Computed values

With r2SCAN+rVV10, we obtain for the (20-1) surface plane of Ag2Te2S (C2/m, monoclinic) a WF of 5.1 eV. Calculations on the (11-20) surface plane of intermetallic SrPd3Zn2 (P6/mmm, hexagonal) with r2SCAN yield a WF of 3.7 eV.